| formula | symmetry | system | method | remark | cleavage energy [J/m2] |
|---|---|---|---|---|---|
| HfZr2S3Se3 | R3 | two-dimensional (2D) nanosheet, 3L | r2SCAN+D3(BJ) | - | 0.36 |
| Ge2SeTe | Pmc21 | two-dimensional (2D) nanosheet, 3L | r2SCAN+rVV10 | doubtful: the cells may differ in a second way, such as a distortion that only some of them made, so their differences needn't come from the stated change | 0.58 |
| CeH2P2O6 | P-3m1 | two-dimensional (2D) nanosheet, 2L | r2SCAN+D3(BJ) | - | 0.29 |
| TaMoReSe6 | Cm | two-dimensional (2D) nanosheet, 1 layer thick | rVV10 | - | 0.46 |
| antimonselite (antimony selenide) | - | two-dimensional (2D) nanosheet, 1 layer thick | DFT-LDA | - | 0.37 |
| Po2Bi2S | R-3m | two-dimensional (2D) nanosheet, 2L | PET-MAD-S 1.6+D3(BJ) (machine-learned potential) | - | 0.38 |
| Ag2CrBr6 | R-3 | two-dimensional (2D) nanosheet, 1 layer thick | optB88-vdW | doubtful | 0.36 |
| Nb2Mo2S3Se5 | Cm | two-dimensional (2D) nanosheet, 1 layer thick | r2SCAN+rVV10 | - | 0.39 |